| Crystal | Symmetry | Functional | Result |
|---|---|---|---|
| tetragonal Ba2Au5Ge2 | P4/mmm, tetragonal | r²SCAN | ε_2^inter(3 eV) 9.7; ε_2^inter(5 eV) 5.5 |
| cubic HfMnRh2 | Fm-3m, cubic | r²SCAN | mean Bader basin volume V_Bader of Hf 12.4 Å3; mean Bader basin volume V_Bader of Mn 11.5 Å3; mean Bader basin volume V_Bader of Rh 19.3 Å3 |
| tetragonal Ti2NiPd9 | P4/mmm, tetragonal | r²SCAN | highest spin moment in any atom-centred sphere 1.28 μ_B |
| triclinic Rb2Pu3AsO12 | P-1, triclinic | r2SCAN+U | volume 17.3 Å³ per atom |
| tetragonal SrThP2S8 | P42/mbc, tetragonal | r2SCAN+rVV10 | electron effective mass m* 1.60 m_e |
| rhombohedral CsLiPb2Br6 | R3, rhombohedral | HSE06 | calculated energy band gap 3.36 eV |
| monoclinic K2AmF7 | C2/c, monoclinic | r²SCAN | electron effective mass m* 40.00 m_e |
| monoclinic Li3Ti2V2O8 | C2/m, monoclinic | r2SCAN+U | E_hull 62 meV atom⁻¹; crystallographic density D_x 3.95 g cm⁻³ |
| orthorhombic YMg5Pt | Cmcm, orthorhombic | r²SCAN | ε_2^inter(3 eV) 6.6; ε_2^inter(5 eV) 3.3 |
| orthorhombic MgRuB | Fddd, orthorhombic | r²SCAN | elastic tensor component C44 80.6 GPa; elastic tensor component C55 31.8 GPa; elastic tensor component C66 90.3 GPa |
| Cr2Ni6Rh | Fmmm | r²SCAN | main component V_zz of the EFG tensor at Cr -0.58 ×10²¹ V/m²; chromium electric field gradient (EFG) asymmetry parameter 0.59; Cr quadrupolar coupling constant C_Q (absolute value) 2.11 MHz; Cr NQR frequency ν_NQR (highest line) 1.11 MHz; main component V_zz of the EFG tensor at Rh -6.42 ×10²¹ V/m²; rhodium electric field gradient (EFG) asymmetry parameter 0.53 |
| orthorhombic Eu5V3O7S6 | Pmmn, orthorhombic | r²SCAN | plasma frequency 0.51 eV; √⟨v_F²⟩ 0.39 ×10⁵ m/s; λ × ρ_0 101 ×10⁻¹⁶ Ω m²; lowest plasma frequency ω_p 0.28 eV; ħω_p (max) 0.78 eV; product of resistivity and electron mean free path along the most favourable axis 53.5 ×10⁻¹⁶ Ω m² |
| Ni4PtIn | F-43m | r²SCAN | Ni 3d orbital occupancy per atom 8.9; Ni 3d-band center vs. E_F (occupied states) -1.85 eV; Pt 5d orbital occupancy per atom 9.1; Pt 5d-band center vs. E_F (occupied states) -3.36 eV; In 5s orbital occupancy per atom 1.2; In 5s-band center vs. E_F (occupied states) -7.29 eV |
| BaNi2N4 | Cmmm | r²SCAN | mean Bader basin volume V_Bader of Ba 26.0 Å3; mean Bader basin volume V_Bader of Ni 17.1 Å3; mean Bader basin volume V_Bader of N 11.0 Å3 |
| Ba5In5Sn | P-6m2 | r²SCAN | hyperbolic bandwidth 0.00 eV; mean imaginary part of the interband dielectric function from 800 to 2500 nm 25 |
| tetragonal SrPt2CuGa | I-4m2, tetragonal | r²SCAN | Re ε_r at 633 nm wavelength -0.08; imaginary part of the relative permittivity at 633 nm 16 |